First-principles data

HSE06 run on ordered Hf0.5Zr0.5O2 in Pc, N interstitial, polar orthorhombic phase, Hf and Zr in alternate (001) planes, charge -2, spin 1/2, about C1 symmetry, nucleus: Zr with 1 N at 2.11 Å and 7 O at 2.14 to 2.61 Å, 2.11 Å from the atom with the most spin (remark: this charge is never the stable one; the isotropic part is numerically unsure by about 3 MHz; the isotropic part lacks core polarization) finished: isotropic component of the ⁹¹Zr hyperfine tensor = 13.1 MHz